Calculated properties

At the MACE-MPA-0 (machine-learned potential) level, WNi₄Al (No. 216) (at the lattice parameters of WMn₄Al) shows a bulk elastic modulus of 186 GPa.
At the r2SCAN level, MgSc₂Rh (No. 123) shows a bulk elastic modulus of 71 GPa.